Computed values

Formula & Space group & Functional & J$_{s}$ [T] & DOS spin polarization at E$_{F}$ [%] \\
\hline
Sc$_{2}$Fe$_{3}$Ge$_{4}$ & Fmmm, orthorhombic & r2SCAN & 0.54 & 21 \\
Ti2FeCu & P4/mmm & r2SCAN & 0.052 & 11 \\